Calculated properties

When the Mg-Pt-In compound MgPt2In (I4/mmm, #139) is calculated with LDA, the DOS within ~0.2 eV of EF is 0.260 states/eV per atom and the average Fermi velocity is 9.611 10⁵ m/s.
We ran r2SCAN on the Co-Ni-Ga compound CoNi2Ga3 (P4/mmm, #123) and found that its DOS within ~0.2 eV of EF is 0.482 states/eV per atom.
We ran HSE12 on α-TiPd (+2.4% biaxial strain in the (100) plane) and found that its DOS within ~0.2 eV of EF is 0.660 states/eV per atom, its average Fermi velocity is 3.942 10⁵ m/s, its E_strained − E_unstrained is 12.26 meV/atom and its half-trace of the in-plane stress tensor (compression negative) is 5.054 GPa.
We ran TPSS on Ta5Hg (P4/mmm) and found that its DOS within ~0.2 eV of EF is 1.106 states/eV per atom.
When scandium vanadium boride (ScVB4) (Immm, #71) is calculated with PBEsol, the DOS within ~0.2 eV of EF is 0.173 states/eV per atom, the Voigt–Reuss–Hill shear modulus is 250.0 GPa, the VRH Young's modulus is 558.7 GPa, the Drude plasma energy ħω_p averaged over directions is 2.942 eV, the directionally averaged resistivity–mean free path product is 27.51 10⁻¹⁶ Ω m² and the Poisson's ratio (Hill) is 0.117.
We ran OFR2 on Sc6Ga2N (Fm-3m) (-0.5% biaxial strain in the (001) plane) and found that its DOS within ~0.2 eV of EF is 0.928 states/eV per atom.
We ran r2SCAN on Ti2V2CN3 (Imm2, #44) and found that its DOS within ~0.2 eV of EF is 0.573 states/eV per atom.
When cobalt platinum selenide (CoPtSe4) (P2/m, #10) (+3% uniaxial strain along [010]) is calculated with HSE06, the DOS within ~0.2 eV of EF is 0.238 states/eV per atom.
We ran r2SCAN-L on HfZrS2Te2 (P-3m1) (+1.5% biaxial strain in the (0001) plane, other dimensions held) and found that its DOS within ~0.2 eV of EF is 0.299 states/eV per atom.
When TaSi2CGe2 (Imm2, #44) is calculated with HSE06, the DOS within ~0.2 eV of EF is 0.272 states/eV per atom.
We ran AM05 on the Sr-Sn compound SrSn (Cmcm, #63) and found that its DOS within ~0.2 eV of EF is 0.497 states/eV per atom and its average Fermi velocity is 4.106 10⁵ m/s.
When the Ba-Au-In-Sn compound BaAu2InSn (I-4m2, #119) is calculated with r2SCAN, the DOS within ~0.2 eV of EF is 0.445 states/eV per atom, the Drude plasma energy ħω_p averaged over directions is 5.019 eV, the bare in-plane plasma frequency ωp,ab is 5.566 eV, the ħω_p,c is 3.690 eV, the directionally averaged resistivity–mean free path product is 15.03 10⁻¹⁶ Ω m² and the (ρλ)_ab is 12.04 10⁻¹⁶ Ω m².